Task: estimate the r²SCAN result for CuScNF (P3m1).
Answer: formation energy -1.6 eV/atom

Task: estimate the PBE result for ScAl3O6 (Cm).
Answer: formation energy -3.0 eV/atom

Task: estimate the PBEsol result for VSe (Cmcm).
Answer: formation energy -0.6 eV/atom

Task: estimate the PET-OMat-S (machine-learned potential) result for ZrW2N3 (P-3m1).
Answer: formation energy -0.5 eV/atom